Simulation summary

Ga4AlP3As2 [R3m], (10-10) in-plane biaxial strain of +1.5% by PBEsol => calculated band gap 0.98 eV
InGa5NPSb4 [Pmm2] by r2SCAN+D3(BJ) => density of states within about 0.4 eV of the Fermi level 0.055 states/eV per atom
Li2SrTe2 [P-3m1] by WC => volume 28.3 Å³ per atom
Zr2RuN3 [P-3m1] by PBEsol => bulk modulus 295 GPa
BaSrW2O8 [I-4m2] by PBEsol => electron effective mass 1.08 electron masses
SrSnS2 [P4/mmm] by PBEsol => bulk modulus 58 GPa
In5N2PSbAs [Cm] by WC (remark: doubtful: it includes the strain energy of another functional's geometry) => formation energy 0.01 eV per atom
BaPdGe3 [I4mm], 1 GPa by r2SCAN => density of states within about 0.2 eV of the Fermi level 0.379 states/eV per atom
ZrSn2N4 [R3m] by PET-OMAD-S+D3(BJ) (machine-learned potential) (remark: without LO-TO splitting) => highest zone-center phonon 785 cm⁻¹
Sr2ZnO2I2 [C2/m] by MACE-MPA-0 (machine-learned potential) => bulk modulus 40 GPa
GaAl3AsSb3 [Amm2], 4 GPa by PBE0 => calculated band gap 1.33 eV
ScBi2SbS6 [P1], +2.4% uniaxial strain along [001] by PBEsol (remark: without LO-TO splitting) => highest zone-center phonon 331 cm⁻¹